First-principles data

| compound | system | theory | remark | segregation energy from its most stable site in bulk Ru (negative if bound) (most stable site) [eV] |
|---|---|---|---|---|
| Si solute at the (10-11)[1-210] STGB in hcp Ru | 1.52 at/nm² of solute | PBEsol | the same calculation in r2SCAN missed its lab check | -0.84 |